[r2SCAN meta-GGA] NiAg2CuO4 [P2/m]: maximum site-projected spin moment = 0.864 μB
[GLLB-SC] CsO2Cl [Cmcm], (100) biaxial strain, ε = +1.5% (remark: doubtful: the differences between the cells may be largely numerical noise or rounding): direction-averaged hole mass mh (harmonic mean) = 3.388 m_e
[r2SCAN meta-GGA] SrPtCuZn [R3m]: Debye temperature ΘD from the average sound velocity = 223.3 K
[HSE06 hybrid DFT] Nb9AsO25 [P4/n], -3% uniaxial strain along [110]: cell length c = 3.848 Å, theoretical density = 4.708 g/cc, avg. NN distance rNN = 1.817 Å, shortest Nb nearest-neighbour distance = 1.766 Å, d_max from Nb to its first coordination shell = 2.300 Å, average strain perpendicular to the loading direction = 0.764 %
[PET-OMat-S (machine-learned potential)] Y3Ru2Al [P4/mmm], constrained to the Y3Ru2In lattice: bulk modulus B0 = 70 GPa
[BEEF-vdW] Sn6P3Se4S2 [C2/m]: calculated energy band gap = 0.00 eV
[HSE06 hybrid DFT] CoPd2 [I4/mmm]: net spin moment = 0.95 μB per atom
[DFT (PBEsol)] Ti4Ru3 [R-3] (remark: without LO-TO splitting): maximum zone-center phonon frequency (no LO-TO splitting) = 320 1/cm
[BEEF-vdW] ordered Cs2.5K0.5As [P-6m2]: calculated energy band gap = 0.00 eV
[r2SCAN meta-GGA] Hg2SiTe4 [I-42m]: calculated energy band gap = 1.09 eV
[DFT (PBEsol)] Cu4Ge2Se3S3 [Pm]: density of states within about 0.4 eV of the Fermi energy = 0.605 states/eV per atom, total energy with respect to the Pmm2 configuration with 56% unlike-atom pairs = 120.6 meV atom⁻¹
[HSE06+D3] C9H7N5 [P-1], at 4.5 gigapascals: a-axis length = 5.402 Å, b = 6.656 Å, cell length c = 10.63 Å, theoretical density = 1.734 g/cc, avg. NN distance rNN = 1.159 Å, shortest H nearest-neighbour distance = 1.076 Å